Calculated properties

ωB97X-D3(BJ) predicts that gaseous PMe2(OiPr) (name: isopropoxydimethylphosphine) has a center-to-ligand P-C separation of 1.829 Å, a distance between the phosphorus and oxygen atoms of 1.654 Å, a C–P–C angle of 99 °, a smallest C–P–O bond angle of 98 ° and a maximum C-P-O angle of 100 °.